| formula | case | functional | remark | harmonic wavenumber of the band's lowest mode [cm-1] | harmonic wavenumber of the band's highest mode [cm-1] | harmonic wavenumber (as seen by a field normal to the surface) [cm-1] | harmonic wavenumber (as seen by a field parallel to the surface) [cm-1] |
|---|---|---|---|---|---|---|---|
| (101) facet of SiO₂ (α-cristobalite) terminated by NH₂ at an areal density of 4.9 nm⁻² | band of the Si-N stretch of NH2 bonded to Si (3 modes per cell) at the reacting site before the step N-H* + Hf(NEtMe)4 → N-Hf(NEtMe)3* + HNEtMe, cell area 1.6 nm² | r²SCAN+rVV10 | such values missed their lab check in r2SCAN+rVV10; one of several forms of this termination | 873 | 897 | 897 | 873 |